DFT results

Compound	Space group	Functional	Lowest zone-center optical phonon frequency (negative if imaginary) [cm-1]
tetragonal RbH₈GaN₄	P4/n	SevenNet-l3i5+D3(BJ) (machine-learned potential)	36.66